Relaxed structures from a DFT study of interstitial N at the threading mixed (a+c) dislocation in GaN (P63mc)

They can include metastable forms and reference structures, such as a clean host or a free molecule. Learned potentials proposed many of the starting structures, and made any amorphous part.

The defect in the dipole's cell (Ga336N337, charge -3), relaxed in r2SCAN:
673
Lattice="19.2073 -19.3712 2.4399 18.9034 19.3712 -3.2153 0 0 10.3674" pbc="T T T"
N 21.734 9.209 -1.76
N 17.027 11.972 -1.835
N 23.372 11.987 -1.768
N 20.219 11.974 -1.725
N 15.724 14.8 -1.659
Ga 13.721 10.157 -1.57
N 18.852 14.761 -1.589
N 21.992 14.756 -1.595
Ga 28.055 7.436 -1.494
Ga 26.467 10.153 -1.354
N 20.68 17.54 -1.381
N 17.513 17.577 -1.366
Ga 16.923 10.116 -1.259
Ga 15.415 12.938 -1.264
Ga 24.926 7.416 -1.193
Ga 23.319 10.152 -1.16
Ga 24.963 12.91 -1.16
Ga 26.63 4.703 -1.13
Ga 18.559 7.352 -1.135
Ga 21.768 7.386 -1.078
Ga 20.137 10.13 -1.127
Ga 18.62 12.898 -1.084
Ga 21.808 12.904 -1.056
Ga 20.334 4.617 -0.917
Ga 23.51 4.648 -0.945
Ga 17.276 15.692 -0.893
Ga 20.432 15.673 -0.881
Ga 28.594 2.053 -0.819
Ga 22.281 1.871 -0.652
Ga 25.434 1.922 -0.723
Ga 19.117 18.452 -0.659
Ga 35.381 1.016 -0.574
Ga 32.197 1.25 -0.605
Ga 19.125 1.832 -0.635
Ga 27.296 -0.773 -0.414
N 7.088 4.637 -0.278
N 32.575 4.785 -0.34
Ga 12.851 0.546 -0.127
Ga 34.174 3.778 -0.087
N 10.362 4.576 -0.114
N 8.858 7.38 -0.08
Ga 29.257 -3.439 0.006
Ga 9.893 0.846 0.039
N 10.51 10.163 0.05
Ga 3.591 0.922 0.08
Ga 6.75 0.915 0.056
N 12.127 7.314 0.209
Ga 16.779 -3.797 0.316
Ga 5.455 3.697 0.275
Ga 8.665 3.671 0.335
N 29.57 4.779 0.285
N 13.735 4.405 0.413
Ga 7.213 6.469 0.447
N 27.995 7.459 0.446
N 13.753 10.141 0.406
N 31.753 -4.489 0.56
Ga 11.935 3.587 0.56
Ga 10.434 6.423 0.631
N 15.344 7.275 0.592
N 26.423 10.176 0.59
Ga 31.413 -6.385 0.688
N 12.21 -4.778 0.74
Ga 31.204 4.033 0.744
N 16.941 10.119 0.708
N 15.408 12.957 0.702
Ga 15.399 -6.592 0.842
N 26.602 4.682 0.812
N 18.576 7.33 0.829
N 24.904 7.413 0.753
Ga 12.09 9.217 0.84
N 20.137 10.133 0.83
N 23.298 10.163 0.79
N 24.919 12.942 0.789
N 10.656 -7.445 0.902
N 17.124 4.506 0.924
Ga 29.619 6.58 0.903
N 21.769 7.374 0.876
N 18.608 12.916 0.876
N 21.781 12.927 0.898
N 20.357 4.585 1.043
N 23.519 4.625 1.006
Ga 13.681 6.303 1.016
Ga 13.85 -9.279 1.089
N 33.56 -1.619 1.104
N 28.632 1.988 1.135
Ga 28.032 9.259 1.077
Ga 13.715 12.044 1.063
N 17.202 15.732 1.058
N 20.38 15.71 1.071
Ga 13.849 -4.06 1.199
N 25.464 1.882 1.235
Ga 15.289 9.18 1.192
N 7.573 -7.396 1.256
N 9.247 -4.673 1.286
Ga 33.331 -3.558 1.311
N 32.22 1.338 1.337
N 15.996 1.648 1.345
N 19.148 1.787 1.323
N 22.306 1.841 1.304
Ga 26.514 6.52 1.32
N 19.078 18.499 1.296
Ga 12.285 -6.59 1.351
N 30.311 -0.584 1.393
N 35.381 1.049 1.385
Ga 28.209 3.817 1.404
Ga 16.956 6.406 1.404
Ga 18.52 9.206 1.419
Ga 24.893 9.241 1.356
Ga 16.948 11.994 1.39
Ga 10.704 -9.251 1.517
N 6.2 -4.614 1.522
N 27.318 -0.835 1.538
Ga 23.378 6.478 1.522
Ga 21.729 9.225 1.471
Ga 20.177 11.979 1.502
Ga 23.36 11.988 1.467
Ga 15.454 14.826 1.514
N 11.209 -1.989 1.572
N 21.043 -0.956 1.637
N 24.191 -0.914 1.584
Ga 15.581 3.528 1.571
Ga 20.193 6.455 1.551
Ga 18.746 14.75 1.633
Ga 21.94 14.746 1.635
N 8.08 -1.853 1.702
N 14.752 -1.365 1.701
N 17.878 -1.049 1.713
Ga 18.799 3.661 1.736
Ga 25.136 3.734 1.669
Ga 9.181 -6.511 1.8
N 4.932 -1.832 1.79
Ga 35.185 -0.849 1.832
N 12.829 0.573 1.803
Ga 21.991 3.703 1.758
N 34.148 3.863 1.848
Ga 20.628 17.516 1.845
Ga 10.845 -3.826 1.866
N 22.968 -3.705 1.9
N 26.132 -3.667 1.891
Ga 32.131 -0.637 1.917
Ga 27.126 1.031 1.949
Ga 17.448 17.534 1.864
N 19.837 -3.744 2.001
N 29.31 -3.553 1.954
N 3.616 0.945 2.035
N 6.774 0.94 2.011
N 9.905 0.882 1.99
Ga 23.945 0.954 2.013
Ga 30.327 1.359 1.988
N 23.082 -14.724 2.136
N 24.789 -6.465 2.12
Ga 17.653 0.84 2.094
Ga 20.785 0.917 2.059
N 19.92 -14.71 2.214
N 24.827 -11.974 2.244
N 23.259 -9.23 2.242
N 21.602 -6.489 2.166
N 28.037 -6.424 2.232
Ga 7.793 -3.71 2.157
Ga 14.65 0.585 2.245
Ga 33.841 2 2.155
N 5.477 3.717 2.233
N 21.634 -11.98 2.274
N 26.475 -9.212 2.283
N 16.754 -3.88 2.251
Ga 4.674 -3.691 2.288
Ga 22.681 -1.836 2.346
Ga 25.839 -1.792 2.304
Ga 28.997 -1.692 2.256
N 8.693 3.7 2.298
N 16.793 -14.653 2.414
N 18.478 -11.969 2.448
N 20.087 -9.25 2.358
N 18.463 -6.539 2.368
Ga 19.529 -1.878 2.422
Ga 12.876 -1.389 2.408
Ga 9.717 -1 2.397
N 7.227 6.477 2.407
Ga 16.378 -2.033 2.53
Ga 3.376 -0.922 2.525
Ga 6.542 -0.928 2.473
N 11.963 3.6 2.515
Ga 19.633 -18.445 2.566
N 16.937 -9.259 2.63
N 31.374 -6.496 2.616
Ga 24.607 -4.587 2.607
N 31.084 3.785 2.564
N 10.467 6.432 2.598
Ga 21.489 -15.683 2.746
Ga 21.455 -4.624 2.662
Ga 27.831 -4.511 2.673
Ga 11.565 1.711 2.717
Ga 8.395 1.823 2.735
Ga 5.225 1.851 2.731
N 15.34 -11.937 2.776
Ga 23.227 -7.373 2.814
Ga 26.436 -7.329 2.841
N 15.338 -6.563 2.781
Ga 18.37 -4.685 2.85
Ga 2.058 1.845 2.765
N 29.553 6.534 2.841
N 12.12 9.201 2.815
Ga 18.357 -15.664 2.87
Ga 23.228 -12.907 2.856
Ga 21.696 -10.154 2.934
Ga 24.873 -10.125 2.891
Ga 20.081 -7.413 2.942
Ga 31.209 -4.487 2.932
Ga 7.103 4.614 2.945
Ga 32.686 4.684 2.904
Ga 20.07 -12.917 2.957
Ga 28.082 -10.119 3.005
N 13.791 -9.244 3.029
N 13.728 -3.78 3.016
N 13.743 6.305 2.994
N 27.982 9.235 3.018
N 13.727 12.099 3.027
Ga 18.553 -10.168 3.128
Ga 29.685 -7.298 3.086
Ga 10.366 4.544 3.099
Ga 8.846 7.378 3.14
Ga 16.943 -12.891 3.202
N 12.21 -11.902 3.222
Ga 16.967 -7.445 3.241
N 15.317 9.186 3.163
N 12.221 -6.531 3.29
Ga 15.315 -4.727 3.336
N 33.181 -3.541 3.277
N 28.106 3.737 3.341
N 26.457 6.482 3.264
N 24.867 9.227 3.303
Ga 10.47 10.187 3.276
N 16.984 6.388 3.37
Ga 12.086 7.323 3.419
N 18.54 9.2 3.38
N 21.728 9.214 3.423
N 16.982 12.01 3.355
N 23.364 11.99 3.416
Ga 15.417 -10.151 3.466
N 10.646 -9.213 3.458
N 15.539 3.527 3.516
Ga 29.713 4.729 3.531
N 20.186 6.431 3.508
N 23.345 6.449 3.472
N 20.202 11.984 3.459
N 15.543 14.901 3.493
Ga 13.836 -12.815 3.625
N 25.067 3.686 3.615
Ga 13.77 4.44 3.648
Ga 13.676 10.218 3.616
N 18.796 14.775 3.586
N 21.971 14.761 3.586
Ga 13.844 -7.453 3.686
N 9.12 -6.467 3.743
N 18.762 3.629 3.695
N 21.94 3.663 3.712
Ga 28.054 7.435 3.69
N 10.747 -3.741 3.8
N 35.126 -0.822 3.776
Ga 15.301 7.319 3.801
Ga 26.465 10.153 3.83
N 20.669 17.543 3.8
N 17.498 17.592 3.82
Ga 12.272 -10.121 3.89
N 32.098 -0.612 3.853
N 27.055 0.984 3.906
N 30.273 1.304 3.929
Ga 16.902 10.143 3.922
Ga 15.357 13.018 3.907
Ga 12.359 -4.733 3.987
N 17.604 0.797 4.043
N 20.728 0.869 4.012
N 23.876 0.907 3.968
Ga 18.552 7.362 4.048
Ga 24.925 7.416 3.99
Ga 23.315 10.154 4.023
Ga 24.959 12.911 4.024
Ga 10.719 -7.426 4.147
N 7.725 -3.66 4.102
N 33.84 2.075 4.103
Ga 17.081 4.57 4.135
Ga 26.63 4.703 4.054
Ga 21.765 7.389 4.105
Ga 20.128 10.137 4.055
Ga 18.598 12.912 4.102
Ga 21.798 12.907 4.128
N 4.619 -3.651 4.238
N 28.912 -1.75 4.21
N 14.613 0.554 4.178
Ga 23.511 4.647 4.238
N 22.615 -1.885 4.299
N 25.765 -1.838 4.259
Ga 33.457 -1.83 4.31
N 12.823 -1.32 4.343
Ga 20.332 4.62 4.266
Ga 17.2 15.709 4.275
Ga 20.404 15.676 4.296
N 19.471 -1.934 4.376
N 6.487 -0.881 4.428
N 9.66 -0.949 4.356
Ga 28.592 2.056 4.364
N 19.655 -18.414 4.524
Ga 7.593 -7.396 4.497
Ga 9.271 -4.697 4.531
N 16.373 -2.113 4.479
N 3.33 -0.878 4.479
Ga 19.125 1.834 4.548
Ga 22.283 1.872 4.531
Ga 25.441 1.911 4.461
Ga 19.109 18.454 4.531
N 21.383 -4.67 4.611
N 24.53 -4.632 4.561
N 27.699 -4.572 4.622
Ga 35.336 0.951 4.6
Ga 32.197 1.217 4.574
Ga 15.976 1.731 4.565
N 21.505 -15.661 4.7
Ga 30.313 -0.583 4.657
N 11.504 1.79 4.674
N 2.015 1.89 4.719
N 5.185 1.892 4.685
N 8.357 1.869 4.691
N 18.357 -15.636 4.819
N 23.231 -12.896 4.81
N 24.862 -10.134 4.848
N 23.183 -7.398 4.768
N 26.396 -7.365 4.802
N 18.282 -4.745 4.793
Ga 6.179 -4.627 4.759
N 30.781 -4.619 4.754
Ga 11.156 -2.073 4.806
Ga 24.178 -0.883 4.814
Ga 27.314 -0.815 4.767
N 32.576 4.772 4.843
N 20.059 -12.903 4.906
N 21.671 -10.158 4.884
N 20.023 -7.437 4.889
Ga 8.043 -1.883 4.929
Ga 14.726 -1.279 4.939
Ga 17.862 -0.986 4.935
Ga 21.027 -0.918 4.865
N 7.086 4.639 4.907
N 28.084 -10.142 4.97
N 29.639 -7.366 5.041
Ga 4.891 -1.852 5.019
N 16.914 -12.866 5.143
N 18.513 -10.168 5.072
Ga 22.947 -3.675 5.13
Ga 26.1 -3.636 5.12
Ga 12.85 0.547 5.057
Ga 34.172 3.756 5.094
N 10.363 4.58 5.071
N 8.859 7.387 5.108
N 16.893 -7.477 5.183
Ga 19.827 -3.706 5.236
Ga 29.31 -3.586 5.188
Ga 9.89 0.846 5.223
Ga 6.746 0.916 5.24
N 10.512 10.185 5.249
Ga 18.107 -17.504 5.288
Ga 24.774 -6.435 5.345
N 15.191 -4.818 5.273
Ga 3.582 0.92 5.264
Ga 23.112 -14.754 5.366
N 15.361 -10.163 5.407
Ga 21.605 -6.464 5.398
Ga 27.994 -6.378 5.438
N 12.128 7.327 5.393
Ga 19.962 -14.758 5.451
Ga 21.662 -11.994 5.508
Ga 24.838 -11.979 5.47
Ga 23.268 -9.219 5.472
Ga 26.465 -9.194 5.504
Ga 16.777 -3.796 5.499
Ga 5.453 3.697 5.459
Ga 8.664 3.673 5.519
N 29.579 4.772 5.468
N 13.776 -12.838 5.563
Ga 20.116 -9.244 5.595
N 13.767 -7.487 5.625
Ga 18.486 -6.512 5.609
N 13.734 4.411 5.597
Ga 7.214 6.472 5.632
N 27.998 7.456 5.629
N 13.737 10.2 5.585
Ga 16.862 -14.719 5.654
Ga 18.529 -11.995 5.687
Ga 31.211 -6.222 5.734
Ga 11.934 3.59 5.744
N 12.21 -10.144 5.829
Ga 10.436 6.43 5.814
N 15.337 7.293 5.773
N 26.425 10.174 5.774
Ga 16.987 -9.272 5.872
N 12.208 -4.778 5.925
Ga 31.21 4.013 5.93
N 24.905 7.411 5.936
N 16.941 10.125 5.887
N 15.438 13.005 5.877
Ga 15.41 -11.978 6.019
Ga 15.397 -6.592 6.026
N 26.602 4.683 5.995
N 18.574 7.332 6.011
Ga 12.094 9.237 6.024
N 20.14 10.127 6.012
N 23.3 10.159 5.973
N 24.925 12.94 5.972
N 10.654 -7.445 6.086
N 17.121 4.511 6.106
Ga 29.623 6.574 6.085
N 21.77 7.372 6.059
N 18.627 12.913 6.062
N 21.791 12.924 6.081
N 20.356 4.585 6.225
N 23.519 4.625 6.189
Ga 13.681 6.311 6.199
Ga 13.7 12.139 6.198
N 17.364 15.747 6.222
N 20.442 15.715 6.248
Ga 13.849 -9.279 6.273
N 33.541 -1.617 6.266
N 28.633 1.993 6.317
Ga 28.034 9.256 6.261
N 7.57 -7.395 6.44
Ga 13.847 -4.06 6.383
N 25.463 1.884 6.417
Ga 15.281 9.204 6.367
Ga 12.281 -11.946 6.466
Ga 12.284 -6.59 6.534
N 9.243 -4.673 6.47
N 32.208 1.372 6.508
N 15.996 1.649 6.528
N 19.147 1.788 6.507
N 22.305 1.842 6.487
Ga 26.515 6.52 6.504
Ga 24.895 9.239 6.54
N 19.115 18.512 6.483
N 30.302 -0.559 6.588
N 35.37 1.061 6.554
Ga 28.209 3.82 6.588
Ga 16.953 6.413 6.586
Ga 18.52 9.206 6.6
Ga 16.956 11.993 6.563
Ga 23.367 11.983 6.65
Ga 10.703 -9.251 6.701
N 6.192 -4.613 6.705
N 27.311 -0.833 6.711
Ga 20.192 6.455 6.734
Ga 23.378 6.478 6.705
Ga 21.732 9.221 6.654
Ga 20.189 11.97 6.685
N 11.208 -1.988 6.756
N 21.042 -0.956 6.82
N 24.19 -0.912 6.768
Ga 15.583 3.529 6.755
Ga 18.84 14.745 6.817
Ga 21.976 14.743 6.818
Ga 15.691 14.829 6.757
Ga 33.207 -3.474 6.897
N 8.077 -1.852 6.885
N 14.752 -1.365 6.885
N 17.877 -1.049 6.897
Ga 18.799 3.662 6.919
Ga 21.99 3.703 6.941
Ga 25.136 3.735 6.851
Ga 9.179 -6.511 6.983
Ga 10.843 -3.826 7.049
N 4.926 -1.831 6.973
Ga 35.167 -0.839 7.013
N 12.829 0.573 6.987
N 34.148 3.868 7.03
Ga 17.485 17.546 7.033
Ga 20.652 17.518 7.029
N 22.965 -3.705 7.084
N 26.125 -3.661 7.078
N 29.306 -3.54 7.137
Ga 32.129 -0.621 7.09
Ga 27.125 1.035 7.126
N 18.059 -17.457 7.239
N 19.836 -3.745 7.185
N 3.614 0.946 7.219
N 6.772 0.941 7.194
N 9.904 0.883 7.174
Ga 20.784 0.918 7.242
Ga 23.944 0.956 7.196
Ga 30.329 1.381 7.189
N 23.078 -14.726 7.32
N 24.784 -6.464 7.304
Ga 7.788 -3.71 7.34
Ga 17.652 0.841 7.277
Ga 33.839 2.005 7.343
N 19.909 -14.722 7.399
N 24.826 -11.974 7.429
N 23.258 -9.232 7.426
N 21.6 -6.49 7.35
N 28.02 -6.411 7.411
N 16.754 -3.88 7.435
Ga 28.981 -1.671 7.424
Ga 14.65 0.586 7.429
N 5.479 3.72 7.416
N 21.63 -11.984 7.459
N 20.086 -9.252 7.542
N 26.474 -9.209 7.467
Ga 4.663 -3.691 7.469
Ga 22.68 -1.835 7.529
Ga 25.836 -1.786 7.492
N 8.693 3.701 7.481
N 16.787 -14.665 7.597
N 18.475 -11.975 7.632
N 18.462 -6.54 7.552
Ga 19.529 -1.878 7.606
Ga 12.875 -1.388 7.591
Ga 9.715 -0.999 7.581
N 7.234 6.488 7.592
N 31.299 -6.309 7.747
Ga 16.377 -2.033 7.713
Ga 3.371 -0.922 7.708
Ga 6.539 -0.928 7.656
N 11.962 3.601 7.699
Ga 19.618 -18.455 7.752
N 16.937 -9.261 7.814
Ga 21.453 -4.624 7.846
Ga 24.603 -4.586 7.791
Ga 27.817 -4.505 7.843
N 31.082 3.789 7.754
N 10.469 6.435 7.781
Ga 21.484 -15.687 7.931
Ga 11.565 1.711 7.9
Ga 2.056 1.847 7.948
Ga 8.394 1.825 7.918
Ga 5.224 1.853 7.914
Ga 23.227 -12.909 8.04
N 15.34 -11.943 7.961
Ga 23.225 -7.374 7.998
Ga 26.434 -7.325 8.026
N 15.339 -6.565 7.965
Ga 18.37 -4.685 8.034
Ga 31.159 -4.239 7.987
N 29.553 6.536 8.024
N 12.135 9.199 7.998
Ga 18.342 -15.686 8.051
Ga 20.066 -12.925 8.14
Ga 21.695 -10.157 8.117
Ga 24.873 -10.124 8.075
Ga 20.079 -7.415 8.126
Ga 7.106 4.62 8.129
Ga 32.686 4.687 8.088
Ga 28.085 -10.107 8.192
N 13.792 -9.247 8.213
Ga 29.696 -7.249 8.236
N 13.73 -3.782 8.2
N 13.745 6.3 8.178
N 27.983 9.236 8.201
N 13.843 11.998 8.178
Ga 18.552 -10.172 8.311
Ga 10.365 4.546 8.282
Ga 8.856 7.393 8.323
N 15.35 9.15 8.34
Ga 16.941 -12.901 8.385
N 12.213 -11.906 8.406
Ga 16.967 -7.448 8.425
N 26.458 6.483 8.448
N 12.223 -6.532 8.473
Ga 15.316 -4.728 8.519
N 28.106 3.739 8.525
N 24.87 9.225 8.486
Ga 10.502 10.222 8.452
Ga 15.417 -10.156 8.65
N 10.648 -9.215 8.642
N 16.994 6.376 8.553
Ga 12.087 7.319 8.602
N 18.556 9.185 8.562
N 33.684 -3.295 8.716
N 15.54 3.524 8.701
Ga 29.711 4.732 8.715
N 20.191 6.426 8.691
N 23.347 6.449 8.656
Ga 13.837 -12.826 8.807
N 25.064 3.692 8.797
Ga 13.769 4.435 8.831
Ga 13.845 -7.456 8.869
N 9.123 -6.469 8.926
N 18.765 3.625 8.878
N 21.942 3.661 8.895
N 10.752 -3.742 8.983
N 35.233 -0.706 8.958
N 32.147 -0.555 9.022
Ga 15.313 7.297 8.985
Ga 12.274 -10.124 9.073
N 27.042 1.005 9.083
N 30.278 1.31 9.125
Ga 12.361 -4.734 9.17
N 17.604 0.796 9.227
N 20.728 0.868 9.195
N 23.874 0.909 9.152
Ga 10.722 -7.429 9.33
N 7.735 -3.661 9.284
N 33.85 2.103 9.296
Ga 17.085 4.563 9.32
N 4.642 -3.65 9.419
N 25.766 -1.831 9.446
N 28.868 -1.672 9.366
N 14.614 0.553 9.362
N 22.615 -1.886 9.482
Ga 33.594 -1.651 9.531
N 12.824 -1.321 9.526
N 9.664 -0.949 9.539
N 19.471 -1.935 9.56
N 6.496 -0.881 9.611
N 19.65 -18.411 9.708
Ga 7.597 -7.399 9.681
Ga 9.277 -4.699 9.714
N 24.546 -4.629 9.745
N 16.373 -2.114 9.663
N 3.348 -0.875 9.662
Ga 15.976 1.729 9.749
N 21.389 -4.669 9.796
N 27.743 -4.553 9.8
Ga 30.358 -0.621 9.824
N 21.506 -15.659 9.883
Ga 6.194 -4.629 9.942
N 30.994 -3.811 9.868
N 11.505 1.789 9.857
N 2.028 1.896 9.902
N 5.191 1.893 9.868
N 8.36 1.869 9.874
N 18.357 -15.633 9.998
N 23.234 -12.893 9.994
N 24.872 -10.126 10.032
N 23.195 -7.395 9.952
N 26.43 -7.349 9.991
N 18.285 -4.745 9.977
Ga 11.158 -2.074 9.99
Ga 21.027 -0.919 10.049
Ga 24.176 -0.882 9.999
N 20.06 -12.901 10.088
N 21.676 -10.155 10.067
N 20.028 -7.436 10.072
Ga 8.049 -1.884 10.112
Ga 14.726 -1.28 10.123
Ga 17.863 -0.987 10.119
N 28.108 -10.11 10.157
N 29.744 -7.266 10.224
Ga 4.903 -1.853 10.202
N 16.916 -12.865 10.326
N 18.515 -10.167 10.255
Ga 22.955 -3.675 10.314
Ga 26.114 -3.631 10.303
N 16.895 -7.476 10.367
Ga 19.831 -3.707 10.419
Ga 18.101 -17.501 10.467
Ga 23.113 -14.751 10.549
Ga 24.79 -6.432 10.529
N 15.193 -4.818 10.456
Ga 19.961 -14.757 10.632
N 15.363 -10.162 10.59
Ga 21.611 -6.463 10.582
Ga 28.033 -6.353 10.635
N 13.776 -12.836 10.746
Ga 21.664 -11.992 10.691
Ga 24.842 -11.974 10.654
Ga 23.273 -9.216 10.656
Ga 26.475 -9.183 10.69
Ga 16.863 -14.717 10.837
Ga 20.118 -9.243 10.778
N 13.769 -7.487 10.809
Ga 18.489 -6.512 10.792
Ga 18.53 -11.994 10.871
N 12.211 -10.144 11.013
Ga 16.988 -9.272 11.055
Ga 15.411 -11.977 11.201
Ga 12.281 -11.945 11.649
N 18.093 -17.418 12.422
